Computed values

When ZrCoIn in Pmma is calculated with DFT-r2SCAN, the states at the Fermi level per eV per atom of its element (Zr 4d) is 0.49, the states at the Fermi level per eV per atom of its element (Co 3d) is 0.67, the states at the Fermi level per eV per atom of its element (In 5s) is 0.018 and the states at the Fermi level per eV per atom of its element (In 5p) is 0.29.